Calculated properties

PbCdTe2 (I4/mcm) / PBE / energy of formation -0.29 eV/atom
HfWVC3 (P-3m1), ordered P-3m1 structure with 0% unlike-atom pairs / PET-OMat-S (machine-learned potential) / energy of formation -0.40 eV/atom